Simulation summary

- cubic Zn16AsS15 (space group No. 217): r2SCAN shear modulus 27 GPa, Young's modulus 73 GPa
- cubic Ga27As26P (space group No. 216): r2SCAN shear modulus 48 GPa, Young's modulus 118 GPa